Calculated properties

reaction between adsorbed TiBr2 and adsorbed H giving adsorbed TiBr and adsorbed HBr on Si-terminated C49-TiSi2(021) (indexed with a < c < b) / rev-vdW-DF2 / Ti-Br bond length in the transition state (breaking bond): 3.40 Å / forming Br-H bond distance at the TS: 1.48 Å / ν_imag of the transition state (magnitude, slab frozen): 19 cm^-1 / net QTAIM charge on the adsorbate in the transition state: 0.58 e / ZPE correction to the forward barrier: -0.03 eV
scission of surface-bound Ti(HBr)(NH)Br3 into surface-bound Ti(NH)Br3 and HBr on the N/Ti termination of TiN(100) / rev-vdW-DF2 (remark: freeing the products takes more than this barrier; a reactant or product has no intact minimum) / Ti-Br bond length in the transition state (breaking bond): 4.01 Å / ν_imag of the transition state (magnitude, slab frozen): 13 cm^-1 / net QTAIM charge on the adsorbate in the transition state: -1.03 e / ZPE correction to the forward barrier: -0.01 eV